Cr2Rh6Pd in C2/m; r2SCAN + spin-orbit coupling; MAE per unit volume 0.81 MJ/m³; magnetic anisotropy energy (MAE) 0.32 meV per magnetic atom; anisotropy field B_a 8.1 T; hardness parameter κ 4.01; theoretical maximum energy product 13 kJ/m³; magnetic polarization J (spin only) 0.25 T